Simulation summary

formula & symmetry & functional & result \\
\hline
tetragonal Cu2As & P4/nmm, no. 129 & r2SCAN & DOS at E_F 0.32 per eV per atom \\
monoclinic Hg4CdAs2I4 & P21, no. 4 & r2SCAN+rVV10 & electron density-of-states effective mass 0.13 m₀; effective DOS N_c (T = 300 K) 1.2e+18 cm^-3; energy separation to the next conduction band 1.42 eV; effective mass (holes) 2.5 m₀; m_h* (DOS) 2.6 m₀; effective density of states for holes at T = 300 K 1.1e+20 cm^-3 \\
orthorhombic calcium chlorite & Ccce, no. 68 & r2SCAN+rVV10 shifted to the HSE06 gap & n_a(589 nm) 1.85; n (E ∥ b, λ = 589 nm) 1.74; refractive index along the c axis at 589 nm 1.84 \\
orthorhombic PrEuCuS3 & Pnma, no. 62 & r2SCAN & bulk modulus divided by modulus of rigidity 1.76; longitudinal acoustic velocity 4.63 km s⁻¹; transverse elastic wave velocity v_t 2.63 km s⁻¹; Debye-averaged speed of sound 2.93 km s⁻¹; Debye temperature T_D 313 K; minimum lattice thermal conductivity 0.71 W/m-K \\
Rb4La3YS8 & R-3m & r2SCAN+rVV10 & electron occupation of the 3p subshell per sulfur atom 4.9; DOS-weighted average of E − E_VBM over occupied S 3p states -1.03 eV \\
hexagonal YSc11 & P6/mmm, no. 191 & r2SCAN & net spin moment 0.65 Bohr magnetons per atom \\
Bi2TaO5F & Pca21 & r2SCAN & Ta–O nearest-neighbor distance 1.87 Å; Ta–F nearest-neighbor distance 2.17 Å; Bi–O nearest-neighbor distance 2.19 Å \\
monoclinic K2LiPaTe4 & P2/m, no. 10 & r2SCAN+rVV10 & DOS-weighted average of E − E_VBM over occupied Te 5s states -9.87 eV; electron occupation of the 5p subshell per tellurium atom 4.6; DOS-weighted average of E − E_VBM over occupied Te 5p states -1.45 eV \\
rhombohedral Na2AgYCl6 & R3, no. 146 & r2SCAN+rVV10 & m_e* (∥ ab) 1.2 m₀; conduction-band effective mass along c 1.2 m₀ \\
tetragonal Sc5GaSi2 & I4/mcm, no. 140 & r2SCAN & formation energy -0.71 eV per atom \\
cubic V6CoPd & Pm-3, no. 200 & r2SCAN & partial DOS of V 3d states at E_F per eV and V atom 1.04; partial DOS of Co 3d states at E_F per eV and Co atom 0.65; partial DOS of Pd 4d states at E_F per eV and Pd atom 0.39 \\
Y5RuPd4 & P4/mmm & r2SCAN & DOS at E_F 0.47 per eV per atom \\
tetragonal Zr2NiRuBi2 & I-42d, no. 122 & r2SCAN shifted to the HSE06 gap & ordinary-ray index of refraction at a wavelength of 589 nm 5.69; refractive index along the c axis at 589 nm 6.11 \\
orthorhombic Sr2FeScO5 & Cmc21, no. 36 & r2SCAN+U & ⟨V_Bader⟩(Sr) 15.6 Å^3; ⟨V_Bader⟩(Fe) 9.1 Å^3; ⟨V_Bader⟩(Sc) 8.7 Å^3; ⟨V_Bader⟩(O) 14.3 Å^3 \\
schuetteite (basic mercuric sulfate) & P3121, no. 152 & r2SCAN+rVV10 shifted to the HSE06 gap & ordinary-ray index of refraction at a wavelength of 589 nm 2.11; refractive index along the c axis at 589 nm 1.97 \\
orthorhombic Sr6Pd5 & Immm, no. 71 & r2SCAN & bulk resistivity times mean free path along the axis where the product is largest 49.5 ×10⁻¹⁶ Ω m² \\
monoclinic CuMnAu2O6 & C2/c, no. 15 & r2SCAN+U & maximum sphere-projected spin moment 2.76 μB \\
La2IrO6 & P21/c & r2SCAN & single-crystal elastic constant C44 52.3 GPa; single-crystal elastic constant C55 34.4 GPa; single-crystal elastic constant C66 48.2 GPa; single-crystal elastic constant C15 -3.0 GPa; single-crystal elastic constant C25 -4.9 GPa; single-crystal elastic constant C35 11.1 GPa \\
Rb2MgSn & Cmcm & r2SCAN & electron density-of-states effective mass 0.29 m₀; effective DOS N_c (T = 300 K) 3.9e+18 cm^-3; energy separation to the next conduction band 0.00 eV; effective mass (holes) 1.4 m₀; m_h* (DOS) 1.8 m₀; effective density of states for holes at T = 300 K 5.8e+19 cm^-3 \\
Ba3MoN4 & Pbca & r2SCAN & single-crystal elastic constant C44 14.5 GPa; single-crystal elastic constant C55 28.4 GPa; single-crystal elastic constant C66 15.6 GPa \\
Zr2CuGa3 & Cm & r2SCAN & Cu–Ga nearest-neighbor distance 2.38 Å; closest Ga–Ga contact distance 2.50 Å; Zr–Ga nearest-neighbor distance 2.85 Å \\
triclinic SrAg2NpBr8 & P-1, no. 2 & r2SCAN+rVV10 & Ag–Br nearest-neighbor distance 2.60 Å; Np–Br nearest-neighbor distance 2.74 Å; Sr–Br nearest-neighbor distance 2.99 Å \\
trigonal PbSnTeO6 & P-31c, no. 163 & r2SCAN + spin-orbit coupling & magnitude of the valence-band spin splitting 0.00 meV; spin-splitting coefficient α_VB 0.00 eV Å; SOC-induced conduction-band spin splitting 0.00 meV; conduction-band spin-splitting constant α 0.00 eV Å \\
monoclinic Cs2Am3O6 & C2/m, no. 12 & HSE06 & calculated lowest direct bandgap 0.45 eV \\